First-principles data

formula & symmetry & system & theory & remark & result \\
\hline
Cr2Se3 & P-31c & Zn substituting for Cr (site 2 of 3), 1 in 16 & optB86b-vdW & - & density of states within about 0.4 eV of the Fermi level 0.362 states/eV per atom; net spin moment of the cell 44.05 μB; largest spin moment on one atom 3.021 μB \\
ZrTi$_{2}$Al$_{5}$ & No. 139 & germanium at the aluminum position (Ge$_\text{Al}$) (next to 8 Al and 4 Zr), 1 out of 25 & DFT-r2SCAN & - & density of states within about 0.4 eV of the Fermi level 0.478 states/eV per atom \\
SrCuTeO6 & P312 & neutral O interstitial, 27-atom cell & MVS & - & density of states within about 0.4 eV of the Fermi level 0.303 states/eV per atom; spin polarisation near the Fermi level 28.82 %; net spin moment of the cell 2.939 μB; largest spin moment on one atom 0.914 μB \\
ordered SnGe$_{0.5}$Si$_{1.5}$C & No. 6 & - & DFT-PBEsol & - & density of states within about 0.4 eV of the Fermi level 0.242 states/eV per atom \\
Nb6Ta3Mo2Ti & Immm & - & DFT-PBEsol & - & density of states within about 0.4 eV of the Fermi level 1.215 states/eV per atom; energy of mixing from Nb6Mo5Ti and Nb6Ta5Ti in the Immm structure 5.807 meV/atom \\
Ti$_{6}$RhCu & No. 69 & - & optB88-vdW & - & density of states within about 0.4 eV of the Fermi level 1.046 states/eV per atom \\
SrAl & Cmcm & neutral Sr vacancy, 32-atom cell & DFT-HSE06 & - & density of states within about 0.4 eV of the Fermi level 0.583 states/eV per atom \\
LaCu$_{2}$Ga$_{3}$ & No. 191 & - & DFT-r2SCAN & - & density of states within about 0.4 eV of the Fermi level 0.305 states/eV per atom \\
Ta2W3Mo2 & C2/m & Hf substituting for Ta, 1 in 8 & vdW-DF3-opt1 & - & density of states within about 0.4 eV of the Fermi level 0.601 states/eV per atom \\
Ca$_{2}$Rh$_{4}$AlSi$_{3}$ & No. 21 & arsenic at the silicon position (As$_\text{Si}$) (4-fold site), 1 out of 9 & HSE12s & - & density of states within about 0.4 eV of the Fermi level 0.325 states/eV per atom \\
PdAu$_{2}$Sn$_{3}$ & No. 167 & - & r²SCAN+rVV10 & - & density of states within about 0.4 eV of the Fermi level 0.337 states/eV per atom \\
Hf$_{7}$Nb$_{13}$MoW$_{7}$C$_{21}$ & No. 146 & - & DFT (LDA) & - & density of states within about 0.4 eV of the Fermi level 0.354 states/eV per atom \\
MoCu$_{2}$Al$_{6}$ & No. 164 & neutral molybdenum antisite on the aluminum site (Mo$_\text{Al}$) (4-fold site), calculated in a cell of 36 atoms & DFT-r2SCAN & doubtful: the cell's symmetry or starting geometry may have kept it from a lower structure & density of states within about 0.4 eV of the Fermi level 0.425 states/eV per atom \\
Ti3NbGe8 & C222 & W substituting for Ti (site 2 of 2), 1 in 6 & DFT-r2SCAN & - & density of states within about 0.4 eV of the Fermi level 0.368 states/eV per atom \\
TiCoSi & No. 129 & neutral silicon antisite on the cobalt site (Si$_\text{Co}$), calculated in a cell of 24 atoms & DFT-r2SCAN & - & density of states within about 0.4 eV of the Fermi level 0.573 states/eV per atom \\
Ag$_{9}$Cu$_{3}$Sn$_{4}$ & No. 6 & - & DFT (LDA) & doubtful: the k-mesh, or the interpolation on it, may be too coarse & density of states within about 0.4 eV of the Fermi level 0.293 states/eV per atom \\
CaZn$_{2}$GaAl & No. 119 & indium at the zinc position (In$_\text{Zn}$), 1 out of 10 & DFT-r2SCAN & - & density of states within about 0.4 eV of the Fermi level 0.304 states/eV per atom \\
Au$_{2}$Ag & No. 139 & - & DFT-HSE06 & - & density of states within about 0.4 eV of the Fermi level 0.240 states/eV per atom \\
Ta$_{8}$Nb & No. 139 & - & DFT-HSE06 & - & density of states within about 0.4 eV of the Fermi level 1.113 states/eV per atom \\
Ru$_{5}$Rh$_{4}$Pt & No. 6 & neutral ruthenium antisite on the rhodium site (Ru$_\text{Rh}$) (next to 2 Pt, 6 Rh and 4 Ru), calculated in a cell of 40 atoms & DFT-r2SCAN & - & density of states within about 0.4 eV of the Fermi level 1.117 states/eV per atom \\
Sc4AgAl3 & Pmmm & - & r²SCAN+SOC & - & density of states within about 0.4 eV of the Fermi level 0.626 states/eV per atom \\
YWO$_{4}$ & No. 15 & titanium at the yttrium position (Ti$_\text{Y}$), 1 out of 4 & r²SCAN-L & - & density of states within about 0.4 eV of the Fermi level 0.225 states/eV per atom; spin polarisation near the Fermi level 46.91 %; net spin moment of the cell 3 μB; largest spin moment on one atom 0.984 μB \\
Nb6MoRu & Pm-3 & Ti substituting for Nb, 1 in 24 & DFT-HSE06 & - & density of states within about 0.4 eV of the Fermi level 0.776 states/eV per atom \\
Ti$_{3}$Fe$_{2}$Cu & No. 123 & - & DFT-PBEsol & - & density of states within about 0.4 eV of the Fermi level 0.777 states/eV per atom \\
Ir$_{3}$RhAl$_{4}$ & No. 139 & lead at the aluminum position (Pb$_\text{Al}$), 1 out of 16 & HSE12 & - & density of states within about 0.4 eV of the Fermi level 0.179 states/eV per atom \\
BaEuFe$_{2}$O$_{5}$ & No. 123 & neutral oxygen interstitial (O$_\text{i}$), calculated in a cell of 36 atoms & DFT-PBEsol & not the ground state & density of states within about 0.4 eV of the Fermi level 1.078 states/eV per atom; spin polarisation near the Fermi level 41.14 %; net spin moment of the cell 51.62 μB; largest spin moment on one atom 6.321 μB \\
HfNb$_{2}$VN$_{4}$ & No. 156 & neutral nitrogen vacancy defect (Va$_\text{N}$) (next to 3 Hf, 1 N and 3 V), calculated in a cell of 32 atoms & SCAN & - & density of states within about 0.4 eV of the Fermi level 0.365 states/eV per atom \\
Pd$_{3}$Ge & No. 140 & lithium at the palladium position (Li$_\text{Pd}$) (13-fold site), 1 out of 24 & HSEsol & - & density of states within about 0.4 eV of the Fermi level 0.208 states/eV per atom \\
Ir$_{4}$NbSn$_{7}$ & No. 38 & middle impurity pair & DFT-PBEsol & - & density of states within about 0.4 eV of the Fermi level 0.392 states/eV per atom \\
SrMg$_{4}$AgZn$_{2}$ & No. 166 & - & DFT-PBEsol & - & density of states within about 0.4 eV of the Fermi level 0.431 states/eV per atom; shear modulus (Hill average) 19.19 GPa; Young's modulus (Hill average) 49.07 GPa; elastic constant C11 79.78 GPa; elastic constant C12 26.98 GPa; elastic constant C13 23.46 GPa \\
ScZrTe & No. 129 & hafnium at the scandium position (Hf$_\text{Sc}$), 1 out of 8 & mBEEF & - & density of states within about 0.4 eV of the Fermi level 0.653 states/eV per atom \\
WP & P-6m2 & - & WC & - & density of states within about 0.4 eV of the Fermi level 0.389 states/eV per atom \\